DFT results

amorphous Ni₅₃Fe₁₇Co₁₆B₁₄ was studied in r²SCAN (remark: a learned potential made the glass; some cells are partly ordered), where its ρ equals 8.34 g cm⁻³. amorphous Ni52Si29Nb19 was studied in r²SCAN (remark: a learned potential made the glass), where its harmonic lattice specific heat CV at 100 K equals 0.218 J/(g K), its harmonic lattice specific heat CV at 150 K equals 0.303 J/(g K), its harmonic lattice specific heat CV at 200 K equals 0.352 J/(g K), its harmonic lattice specific heat CV at 250 K equals 0.380 J/(g K), its harmonic lattice specific heat CV at room temperature equals 0.397 J/(g K) and its harmonic lattice specific heat CV at 400 K equals 0.416 J/(g K).